Simulation summary

Sc₃GeTe₂ [Immm, no. 71] by PBEsol → Debye temperature ΘD from the average sound velocity 324.9 K
HfTi₃C₂N₂ [Pmmm, no. 47] by PBEsol → Debye temperature ΘD from the average sound velocity 781.5 K